First-principles data

When Sn2VZr8 (space group Immm) is calculated with r²SCAN, the magnetisation is 0.033 T and the spin polarisation at Fermi level is -13 %.
We ran r²SCAN on Bi2RuSc6 (space group P-62m) and found that its magnetisation is 0.037 T and its spin polarisation at Fermi level is 28 %.